{"compound": "LaH3", "space_group": "Fm-3m", "method": "revPBE", "average volume per atom [Å^3/atom]": 11}
{"compound": "Ni3Pd", "space_group": "Fm-3m", "method": "DFT-PBE", "a [angstrom]": 5.804, "volumetric mass density [g cm⁻³]": 9.599, "mean NN distance [angstrom]": 2.513, "minimum first-shell coordination distance d_min of Pd [angstrom]": 2.513, "maximum first-shell bond length around palladium [angstrom]": 2.513}